Sc5Ni3 (P4/mmm) by PET-OMat-S (machine-learned potential) → Hill-averaged shear modulus GH 31.78 GPa, isotropic Young's modulus in the Voigt–Reuss–Hill (VRH) scheme 83.31 GPa, elastic constant C11 128.2 GPa, elastic constant C12 50.04 GPa, elastic constant C13 57.27 GPa, elastic constant C33 85.60 GPa
Ta3W4Ti (Pmm2) by PET-OMAD-S (machine-learned potential) → Hill-averaged shear modulus GH 86.20 GPa, isotropic Young's modulus in the Voigt–Reuss–Hill (VRH) scheme 229.6 GPa, Poisson's ratio (Voigt–Reuss–Hill average) 0.332, speed of sound (longitudinal, polycrystalline) 4.549 km s⁻¹, isotropic aggregate VS 2.283 km s⁻¹, Debye temperature from elastic constants 298.6 K
CdZn3Se3Te (R3m) by Stillinger-Weber (force field) → Hill-averaged shear modulus GH 30.66 GPa, isotropic Young's modulus in the Voigt–Reuss–Hill (VRH) scheme 79.51 GPa, elastic constant C11 106.8 GPa, elastic constant C12 43.38 GPa, elastic constant C13 42.45 GPa, elastic constant C33 117.0 GPa
Mg3Zn2Se2Te3 (Imm2) by DFT (PBEsol) → Hill-averaged shear modulus GH 15.50 GPa, isotropic Young's modulus in the Voigt–Reuss–Hill (VRH) scheme 41.74 GPa, Poisson's ratio (Voigt–Reuss–Hill average) 0.346, speed of sound (longitudinal, polycrystalline) 3.896 km s⁻¹, isotropic aggregate VS 1.888 km s⁻¹